With DFT (PBEsol), we obtain for PbBi2Te4 (I-4m2) a volume per atom of 36.5 Å^3/atom.
With r²SCAN+rVV10, we obtain for V2TaNbO8 (Pm) (spins ferromagnetic) (remark: doubtful: it includes the strain energy of another functional's geometry) an E_form of -2.90 eV atom⁻¹.
With PET-OMat-S (machine-learned potential), we obtain for a sheet of MoO3 (-1% biaxial strain in its plane) a strain energy per atom of 1.719 meV atom⁻¹ and an average in-plane stress (tensile positive) of -1.581 N/m.
Calculations on In2AlAs3 (I-4m2) with SCAN yield a calculated E_g of 0.66 eV.
With DFT (PBE), we obtain for HfTi5N6 (P-6m2) a density of 6.946 g/cm3, a mean nearest-neighbor separation of 2.149 Å, a unit-cell edge length a of 2.984 Å, a lattice constant c of 15.56 Å and an average of the 6 shortest interatomic distances from the Ti site of 2.144 Å.
With WC, we obtain for Cd4HgZnS6 (Cm) (remark: doubtful: it includes the strain energy of another functional's geometry) an E_form of -0.57 eV atom⁻¹.
Calculations on WCoAs8 (P-31c) with DFT (PBE) yield a volume per atom of 18.2 Å^3/atom.
Calculations on LaBiAl2O6 (P-3m1) with PW91 yield a calculated smallest direct gap of 2.525 eV.